{"formula": "half-Heusler NiTiGe (331) surface", "case": "spin polarisation off", "xc": "r2SCAN", "remark": "may be polar", "surface energy [J/m²]": 2.41}
{"formula": "V₂PdRa₂O₈", "sg": "C2/m, monoclinic", "xc": "r2SCAN", "theoretical least direct gap [eV]": 2.12, "theoretical band gap with spin-orbit coupling [eV]": 1.88}